We ran r2SCAN+rVV10//rev-vdW-DF2 on an adlayer of TiCp on Al-terminated Al3Ti(110) (surface cell area 1.87 nm²) (remark: not checked against measurements; may include the slab's own magnetism) and found that its mean formation energy per adsorbate (1.1 per nm², against Ti(s), CH4(g) and H2(g)) is 4.36 eV, its mean formation energy per adsorbate (2.1 per nm², against Ti(s), CH4(g) and H2(g)) is 4.37 eV, its mean formation energy per adsorbate (2.7 per nm², against Ti(s), CH4(g) and H2(g)) is 4.45 eV and its mean formation energy per adsorbate (3.2 per nm², against Ti(s), CH4(g) and H2(g)) is 4.52 eV.

When N,N-dimethylaniline adsorbed on OH-terminated amorphous SiO2 (4.1 OH nm⁻²) (at a gas pressure of 10 Pa, in a 1.45 nm² simulation cell) is calculated with transition-state theory on ωB97M-V//r2SCAN+rVV10 (remark: not checked against measurements; one patch of a glass that a learned potential made; the slab has a lower form), the log10 of the equilibrium fractional coverage by the intact molecule, ignoring reactions (250 °C) is -3.6.

When an O atom (bonded to 4 In at 2.17 to 2.31 Å) in a-In-Ga-O (cation ratio In:Ga = 1:1) (pristine, quenched model 4) is calculated with r2SCAN meta-GGA (remark: such values missed their lab check; a learned potential made the glass), the quadrupole coupling C_Q of ¹⁷O is -1.72 MHz and the field-gradient asymmetry η is 0.80.

We ran r2SCAN meta-GGA on a nearest-neighbor Hf_In–O_i pair in InGaZnO4 (space group #10) (row-wise Ga–Zn order, net charge -1, O-site neighbours: 1 Zn at 1.98 Å and 3 In at 2.15–2.17 Å, In-site neighbours: 6 O at 2.15–2.21 Å) and found that its Bader charge of O (one atom 3.1 Å from the defect's centre) is -1.28 e, its Bader charge of O (one atom 3.6 Å from the defect's centre) is -1.31 e, its Bader charge of O (mean over 2 atoms 3.7 Å from the defect's centre) is -1.27 e and its Bader charge of Zn (mean over 2 atoms 3.8 Å from the defect's centre) is 1.35 e.

When the gas-phase dissociative electron attachment e⁻ + Ta(iPr)F4 → TaF4 + iPr⁻ is calculated with ωB97M-V//ωB97X-D3(BJ) (remark: not checked against measurements), the thermochemical threshold energy at 0 K is 2.99 eV.

When gaseous Ge(OH)(Me-amd) (name: (N,N'-dimethylacetamidinato)(hydroxo)germanium) is calculated with binary-encounter-Bethe (BEB) theory on Hartree-Fock orbitals with an ωB97M-V threshold (remark: not checked against measurements), the total electron-impact ionization cross section at 70 eV is 18.6 Å², the total electron-impact ionization cross section at 100 eV is 18.3 Å², the total electron-impact ionization cross section at 200 eV is 14.6 Å², the total electron-impact ionization cross section at 500 eV is 8.66 Å² and the total electron-impact ionization cross section at 1000 eV is 5.27 Å².

We ran rev-vdW-DF2//r2SCAN+rVV10 on the removal of one surface atom as ZnF2(g) on restructured pre-fluorinated wurtzite ZnO(10-10) carrying F, following adsorption of 6.0 HF nm⁻² (1.34 nm² surface cell) (remark: not checked against measurements; a rebuilt layer, which a real surface needn't reach; an upper bound) and found that its removal energy (at the easiest site found, with any ligands taken from the surface) is 2.98 eV.

When acidic B–N hydrolysis (cluster: B(OH)2-NHSiH3, model for: SiBN, etchant: aq. H3O⁺) (3 additional explicit water molecules, 1 M etchant, associative mechanism) is calculated with r2SCAN-D4/SMD//B3LYP-D4 (remark: this method missed its lab check), the Gibbs energy of the reactant complex relative to the separated reactants (25 °C) is 26.2 kJ/mol, the Gibbs energy of the first transition state relative to the separated reactants (B-O forms, 25 °C) is 51.2 kJ/mol, the Gibbs energy of the first intermediate relative to the separated reactants (adduct, 25 °C) is 19.5 kJ/mol, the Gibbs energy of the second intermediate relative to the separated reactants (adduct, 25 °C) is 25.0 kJ/mol, the Gibbs energy of the third transition state relative to the separated reactants (B-N breaks, 25 °C) is 35.3 kJ/mol and the Gibbs energy of the product complex relative to the separated reactants (25 °C) is -20.3 kJ/mol.

We ran RPBE//rev-vdW-DF2 on HCHO* → HCO* + H* on C49 TiSi2(021) (Si-terminated, a < c < b setting) and found that its energy of the transition state relative to the gas-phase reactant is 0.01 eV.

When the reaction Mo(CH3C(CH2)(CH3)N)((CH3)3CN)(N(CH3)2)2* → Mo((CH3)3CN)(N(CH3)2)2* + CH3C(CH2)(CH3)N* on Mo(321) is calculated with rev-vdW-DF2 (remark: this method puts whole depositions too far uphill), the reaction energy (each species adsorbed separately) is -1.59 eV.

We ran r2SCAN meta-GGA on a Zn atom (neighbours O at 1.97, 2.00, 2.02 and 2.04 Å; nearest metal Ga at 3.03 Å) in amorphous In-Ga-Zn oxide (In:Ga:Zn = 2:2:1) (defect-free, quenched sample 5) (remark: not checked against measurements; a learned potential made the glass) and found that its initial-state Zn 1s binding-energy shift (relative to its element's mean in the defect-free film) is 0.12 eV.

We ran B2GP-PLYP-D3(BJ)//ωB97X-D3(BJ) on the gas-phase dissociative ionization e⁻ + AlMePh → AlPh⁺ + CH3 + 2 e⁻ (remark: not checked against measurements) and found that its thermochemical threshold energy at 0 K is 9.34 eV.

When the reaction SiH3CH3(g) → SiH2CH3* + H* (dissociative adsorption) at the two atoms of one dimer (bare Si and bare Si) on clean Si(001)-2×1 with a single As atom at the nearest non-bonded equivalent surface site (2.36 nm² surface cell) is calculated with r2SCAN+rVV10, the Si-Si distance at the transition state (a bond that the reaction forms) is 2.84 Å, the H-Si distance at the transition state (a bond that the reaction forms) is 1.59 Å, the Si-H distance at the transition state (a bond that the reaction breaks) is 1.74 Å and the lower bound on the transition state's imaginary frequency is 154 cm-1.

We ran RPBE ΔSCF on r2SCAN+rVV10 geometries on a surface Ru atom (bonded to 9 Ru, and to C and O of the adsorbate; 0.1 Å above the adsorbate-free surface's top heavy atom) beside intact adsorbed MeCHO on pristine Ru(0001) (at a coverage of 0.99/nm²) (remark: at best metastable, as a reacted form is lower) and found that its core-level Ru 3d5/2 binding energy (from the Fermi level, calibrated to one measured line) is 279.80 eV and its core-level Ru 3d5/2 binding-energy shift (relative to the substrate's own line) is -0.20 eV.

When O2 adsorbed on bare α-Al2O3(0001) (coverage 0.73 per nm², intact) is calculated with ωB97M-V//r2SCAN+rVV10 (remark: not checked against measurements), the adsorption energy (negative if bound) is -0.26 eV.

When the 13 non-hydroxyl O atoms (those within 4 Å of the defect) at interstitial H (charge -1; as a hydroxyl; nearest metals Zn at 2.4 Å, Zn at 2.5 Å, Zn at 2.6 Å, In at 2.8 Å and Zn at 3.1 Å) in amorphous In-Ga-Zn-O (In:Ga:Zn = 1:1:2) is calculated with r2SCAN meta-GGA (remark: not checked against measurements; a learned potential made the glass; it may ionize in a larger cell; metals trap two of the electrons, and in HSE06 such forms are almost never as stable as charge +1; without the cell's charged background, about 0.2 eV higher per unit of positive charge), the mean initial-state O 1s binding-energy shift (relative to the same atoms without the defect) is -0.13 eV.

We ran ωB97M-V/SMD//B3LYP-D4 on the aqueous cleavage of the Si-O bond of SiF3-OSi(OH)3 (a cluster model of SiO2) by two HF (3 further explicit waters, etchant at 1 mol/L, its parts already together, associative path) (remark: this method missed its lab check) and found that its electronic energy of the third intermediate relative to the separated reactants (adduct) is -100.1 kJ/mol, its electronic energy of the fourth transition state relative to the separated reactants (Si-O breaks) is -81.7 kJ/mol and its electronic energy of the product complex relative to the separated reactants is -91.1 kJ/mol.

When Ta_Be in wurtzite BeO (space group #186) is calculated with r2SCAN with HSE06 band edges (remark: spin-orbit coupling matters here, and is left out; less sure for a partly filled d or f shell; an unsure finite-size correction; the host's gap may be too narrow), the transition level above valence band (+3/+2) is 3.38 eV, the transition level below conduction band (+3/+2) is 6.18 eV, the transition level above valence band (+2/+1) is 4.47 eV and the transition level below conduction band (+2/+1) is 5.09 eV.

We ran HSE06-D3//r2SCAN+rVV10 on AlMe2Cl adsorbed on fluorinated monoclinic ZrO2(-111), with 18.0 F per nm² (adsorbed without dissociation, 0.75/nm²) (remark: not checked against measurements; the surface is metastable, as it has a lower form; at best metastable, as a reacted form is lower in r2SCAN+rVV10; a bond of the surface opens) and found that its adsorption energy (against half a free [AlMe2Cl]2 molecule) is -0.90 eV.

We ran r2SCAN+rVV10 on SiH2(NHtBu)2 adsorbed on TiN(111), with a full layer of O in the places of the next N (coverage 0.68 per nm², intact) (remark: an idealized termination; at best metastable, as a reacted form is lower in r2SCAN+rVV10; a bond of the surface opens) and found that its net Bader charge on the adsorbate is 0.21 e and its work function change on adsorption is -1.80 eV.

When O_i in W (space group #223) (lowest-energy site, O coordinated by 5 W, relative to gas-phase O2) is calculated with RPBE on rescaled r2SCAN geometries (remark: the same calculation in r2SCAN missed its lab check on heats of solution), the solution energy (without zero-point energy) is 0.10 eV and the solution energy (with zero-point energy from r2SCAN) is 0.16 eV.

We ran r2SCAN+rVV10//rev-vdW-DF2 on the reaction NH2* → NH* + H* on Si-terminated PtSi(011) (axes b < a < c) (remark: not checked against measurements; the surface itself rearranges) and found that its reaction energy (each species adsorbed separately) is 0.71 eV.

We ran r2SCAN+rVV10 on the WSSe/MoSe2 bilayer (AbA CaC stacking, top layer ordered Se-W-S from the interface outward) (site order bottom to top, uppercase = anion, coherently strained layers) (remark: not checked against measurements) and found that its calculated band gap is 1.3 eV.

We ran transition-state theory on optB88-vdW//r2SCAN+rVV10 on tricarbonyl(trimethylenemethane)ruthenium adsorbed on a full inhibitor layer of butylamine (bound by BuNH2 → C4H11N*; 1.7 per nm²) on amorphous Si3N4 surface with 4.3 NH2 nm⁻² and 4.3 NH nm⁻² (at a gas pressure of 10 Pa, in a 1.16 nm² simulation cell) (remark: not checked against measurements; one patch of a glass that a learned potential made; the reference layer relaxed to a lower form; the slab has a lower form; with estimated vibrations) and found that its log10 of the equilibrium fractional coverage by the intact molecule, ignoring reactions (250 °C) is -5.0.